First-principles data

[DFT (PBEsol)] RbCOF3 (P21/c), Cs substituting for Rb, 1 in 8: theoretical widest band gap in the vicinity of the Fermi level = 6.298 eV, theoretical HOMO-LUMO energy gap ΔE_HL = 6.298 eV
[DFT-LDA] TiNbSi4(110) surface (F222), d_slab = 4.2 Å (remark: doubtful: it includes the strain energy of another functional's geometry): surface energy σ = 2.25 J/m²
[r²SCAN+D3(BJ)-ATM] iridium dioxide (Pa-3): E_form = -0.88 eV atom⁻¹; vs experiment: IrO2 (P42/mnm): formation enthalpy -250 kJ/mol
[DFT (PBE)] W4Re (C2/m): a-axis length = 13.06 angstrom, b = 4.473 angstrom, unit-cell parameter c = 2.747 angstrom, density = 19.26 g/cc, average nearest-neighbour interatomic distance = 2.730 angstrom, ∠(a, c) of the conventional cell = 98.03 °
[r²SCAN+D3(BJ)] Sn3Se2S4 (P-1): a-axis length = 6.431 angstrom, b = 6.431 angstrom, unit-cell parameter c = 7.090 angstrom, density = 4.910 g/cc, average nearest-neighbour interatomic distance = 2.594 angstrom, mean interlayer d-spacing = 6.064 angstrom
[rVV10] GeBiSbTe4 (R3m), atomically thin sheet, 1 monolayer: cleaving energy = 0.48 J/m²
[DFT (PBE)] CdHgZn3S5(11-20) surface (R3m), d_slab = 7.8 Å (remark: doubtful: it includes the strain energy of another functional's geometry): surface energy σ = 0.32 J/m²
[HSEsol] ZnSiN2 (R3m), neutral Zn vacancy, 28-atom cell (remark: doubtful): theoretical widest band gap in the vicinity of the Fermi level = 1.127 eV
[SevenNet-0 (machine-learned potential)] ScGaIn2O6 (R3): Voigt–Reuss–Hill shear modulus = 55.81 GPa, VRH Young's modulus = 145.4 GPa, C11 = 247.4 GPa, C12 = 116.5 GPa, C13 = 65.26 GPa, C33 = 159.8 GPa
[DFT (PBE)] Ti2CuAl (Pmmm), point defect v_Cu[0], 32 atoms/cell: near-Fermi-level density of states (DOS, window half-width ≈ 0.4 eV) = 0.979 states/eV per atom
[DFT (PBE)] AlAs, (110) film, about 10 Å thick, with Sb for the outermost As: E_vac − E_VBM = 4.74 eV
[revTPSS] MgScAg2 (P4/mmm) (remark: doubtful: it includes the strain energy of another functional's geometry): energy relative to the composition-weighted average of ScAg and MgAg in their Pm-3m forms = 49.62 meV per atom
[DFT (PBEsol)] HfZrSe4 (I-4m2), point defect v_Zr[0], 30-atom cell, μ_i = μ_i(pure element): formation energy = 6.17 eV
[RPBE] HfZr2Ti2N5 (Immm): theoretical energy band gap = 0.00 eV
[rVV10] WMoO6 (Pm), atomically thin sheet, 2-layer: average nearest-neighbour interatomic distance = 1.791 angstrom, geometric thickness (center to center of the outermost atoms) = 13.57 angstrom, mean interlayer d-spacing = 7.149 angstrom
[DFT-LDA] CrTiHfN3(110) surface (I4mm), d_slab = 6.5 Å: magnetization M = 0.43 μB/atom
[DFT (PBEsol)] Heusler ScAu2In(110) surface, d_slab = 7.1 Å: theoretical energy band gap = 0.00 eV
[r2SCAN meta-GGA] Si4SnGe3 (P-43m): E_form = 0.08 eV atom⁻¹
[optB88-vdW] Si5C3Ge2 (Imm2) (remark: doubtful: it includes the strain energy of another functional's geometry): E_form = 0.22 eV atom⁻¹
[PBEsol+D3] Ga2TeSe (R3m), atomically thin sheet, 4-layer (remark: doubtful): E_vac − E_VBM = 5.42 eV
[DFT (PBE)] CdMgSSe(11-20) surface (R3m), d_slab = 4.2 Å: average nearest-neighbour interatomic distance = 2.445 angstrom, slab thickness d between the centres of the outermost atoms = 2.575 angstrom, shortest interatomic distance = 2.396 angstrom
[DFT (PBE)] ZrTiSi4(010) surface (Amm2), d_slab = 3.6 Å: average nearest-neighbour interatomic distance = 2.434 angstrom, slab thickness d between the centres of the outermost atoms = 4.834 angstrom, shortest interatomic distance = 2.331 angstrom
[DFT (PBEsol)] Li4Mg3Bi (Im-3m): near-Fermi-level density of states (DOS, window half-width ≈ 0.4 eV) = 0.314 states/eV per atom, Voigt–Reuss–Hill shear modulus = 21.75 GPa, VRH Young's modulus = 52.34 GPa, maximum phonon frequency at Γ (simulation cell) = 352.4 cm-1, Poisson's ratio (Voigt–Reuss–Hill average) = 0.203, longitudinal wave velocity of the polycrystalline aggregate = 4.275 km s⁻¹
[MACE-MPA-0 (machine-learned potential)] GeHfSiO6 (P2): maximum phonon frequency at Γ (simulation cell) = 997.0 cm-1